{"formula": "wurtzite aluminum nitride", "case": "Ag atom occupying an Al lattice site (Ag_{Al}), N↑ − N↓ equivalent to 2 μB at q = 0 and 1 μB at q = -1", "xc": "DD-r2SCAN", "remark": "such barriers missed their lab check, and real ones can be far lower", "Eb (Marcus), hole capture, q = -1 [eV]": 1.28}
{"formula": "amorphous 3:2:1 indium-gallium-zinc oxide", "case": "O atom (bonded to 2 In and 1 Ga at 1.86 to 2.13 Å), sample 7, generated by quenching, no defect introduced", "xc": "r2SCAN with semicore states", "remark": "such values missed their lab check; a learned potential made the glass", "¹⁷O quadrupolar coupling constant C_Q [MHz]": 5.59}
{"formula": "a-In-Zn-O (cation ratio In:Zn = 5:1)", "case": "O atom (bonded to 3 In; 3.52 Å from the defect) at an O vacancy holding one H (charge +1; as H on metal; the missing O was bonded to 3 In; nearest metals In at 2.0 Å, In at 2.0 Å, In at 2.2 Å, Zn at 3.3 Å and In at 3.6 Å)", "xc": "LAK on r2SCAN geometries", "remark": "such values missed their lab check; a learned potential made the glass", "¹⁷O quadrupolar coupling constant C_Q [MHz]": 3.13}
{"formula": "amorphous Ga2O3", "case": "Ga atom (bonded to 5 O; 3.49 Å from the defect) at interstitial H (charge +1; as a hydroxyl; nearest metals Ga at 2.5 Å, Ga at 2.5 Å, Ga at 2.7 Å, Ga at 2.9 Å and Ga at 3.1 Å)", "xc": "LAK on r2SCAN geometries", "remark": "such values missed their lab check; a learned potential made the glass; the sign means little, as η is near 1", "gallium-71 quadrupolar coupling C_Q [MHz]": 19.4}
{"formula": "layered hexagonal (held flat) AlN with B on 4.17% of the cation sites and Lu on 4.17% of the cation sites", "case": "stress-free, one quasi-random Al44B2Lu2N48 cell", "xc": "DFT (LDA)", "remark": "not checked against measurements", "relative energy with respect to the wurtzite phase [meV per formula unit]": 217.7}
{"formula": "bare Ag(111) surface", "case": "ordered monolayer of the thiol C11H22S (R-SH → RS* + ½ H2, R = undec-10-enyl), coverage 3.97 molecules nm⁻², 2 per surface cell", "xc": "rev-vdW-DF2", "remark": "this kind of calculation missed its lab check; without the metal adatoms that real thiolates bind; such tilts were far too large", "average chain tilt angle with respect to the surface normal [deg]": 46}
{"formula": "complex of one oxygen vacancy and 2 chlorine atoms near the a-Al2O3/a-InGaZnO4 interface", "case": "in the amorphous Al2O3, 0.6 Å away from interface 1", "xc": "DFT-r2SCAN", "remark": "one site in one model; one charge is only metastable; the glass itself may hold the carrier; its depth differs with its charge; the same calculation in HSE06 missed its lab check", "Et − Ev (+2/+1), a-InGaZnO4 [eV]": 0.20, "Et − Ev (+2/0), a-InGaZnO4 [eV]": 0.01}
{"formula": "wurtzite gallium nitride", "case": "Fe atom occupying a Ga lattice site neighboring interstitial H (Fe_{Ga}–H_{i}), spin-polarized, total moment 5 μB at charge state +1 and 4 μB at charge state 0, not the lowest-energy structure but a metastable one at charge state +1", "xc": "DD-r2SCAN", "remark": "such values missed their lab check", "photon energy of vertical emission on electron capture at charge +1, if radiative [eV]": 1.00, "optical ionization energy (vertical) for electron detrapping from charge 0 [eV]": 3.03, "Eem for hole capture at q = 0 (vertical, if radiative) [eV]": 0.66, "vertical photoionization energy for hole emission from charge state +1 [eV]": 2.70}